Computed values

Crystal & Space group & System & Theory & Remark & Magnetization M [μB per atom] & measured \\
\hline
O3-type sodium chromite & - & ε = -3% along [1$\bar{1}$00], all other strain components zero & DFT-PBEsol & not the ground state & 0.8 & - \\
Nb$_{2}$Cr$_{2}$Co$_{2}$O$_{9}$ & Cc & - & PBE+U & - & 0.9 & - \\
CeB6 & Pm-3m & - & DFT-r2SCAN & - & 0.1 & - \\
SrMnPb2 & I4/mmm & - & DFT-PBE & not the ground state & 0.9 & - \\
cubic perovskite CaFeO3 & Pm-3m & - & PW91 & - & 0.7 & - \\
PdCo & P$\bar{6}$m2 & - & revTPSS & - & 1.1 & PdCo (Fm-3m): saturation moment per atom 1.16 μB (extrapolated to 0 K and infinite field, magnetic induction) \\
CoMnAs$_{4}$ & P2/m & ε$_{biax}$ = -1% in the (001) plane & DFT (LDA) & - & 0.1 & - \\
Pd$_{3}$Fe & Pm$\bar{3}$m & constrained to the FeCo$_{3}$ lattice & WC & - & 1.0 & unstrained Pd3Fe (Cu3Au type, Pm-3m): saturation moment per atom 1.09 μB (0 K, ordered state) \\
copper stannate & C2/m & - & DFT-PBE & - & 0.2 & - \\
ScYCe$_{2}$O$_{6}$ & P3m1 & at a pressure of 8 GPa & DFT-PBE & - & 0.2 & - \\
hexagonal elpasolite CrNaCs$_{2}$F$_{6}$ & - & - & DFT-r2SCAN & - & 0.3 & - \\
NiCo$_{5}$Fe$_{2}$ & P4/mmm & - & DFT-PBE & - & 1.7 & - \\
FeCu$_{2}$Cs$_{3}$F$_{9}$ & P4/mmm & - & DFT-r2SCAN & - & 0.4 & - \\
Pt$_{2}$CoFeB$_{2}$ & Fmm2 & - & DFT-PBEsol & - & 0.6 & - \\
Zn$_{5}$MnTe$_{6}$ & P3m1 & - & DFT-PBE & - & 0.4 & - \\
Ni$_{2}$PdPtFe$_{4}$ & Pmm2 & - & DFT-r2SCAN & - & 1.8 & - \\